Simulation summary

Q: What does hybrid DFT (HSE06) give for a neutral Ir_{Ti} center in IrTi2CaO8 (space group Cmmm, #65) (24 atoms/cell)?
A: The density of states within about 0.4 eV of the Fermi level is 0.251 states/eV per atom.

Q: What does DFT (r2SCAN) give for Tl2MgSiSe4 (space group I-42m, #121)?
A: The energy of formation is -0.79 eV/atom.

Q: What does DFT (r2SCAN) give for CoVGe (100) (space group Pnma, #62) (t_film = 11.9 Å)?
A: The calculated band gap is 0.00 eV.

Q: What does HSE12s give for AlLa5Mg4 (space group P4/mmm, #123)?
A: The density of states within about 0.2 eV of the Fermi level is 0.886 states/eV per atom.

Q: What does HSEsol give for Pb substituting for Si in LaV2Si2C (space group P4/mmm) (1 in 8)?
A: The density of states within about 0.4 eV of the Fermi level is 0.393 states/eV per atom.

Task: estimate the HISS result for a slab cut parallel to the (100) plane of Al2BP3 (around 7 Å in thickness, indices relative to the ordered structure's axes, outermost P exchanged for As).
Answer: electron affinity 4.45 eV

Q: What does MACE-MPA-0 (machine-learned potential) give for Pd2PtMg3 (space group P4/mmm, #123) (remark: doubtful: it relaxed to a cell whose proportions differ from the given one's by over 8%)?
A: The bulk modulus is 96 GPa.

Task: estimate the GW (G0W0 from r²SCAN) result for a neutral P-on-Co antisite in KH2CoPO5 (space group Pmn21) (40-atom cell).
Answer: calculated gap between filled and empty levels 1.526 eV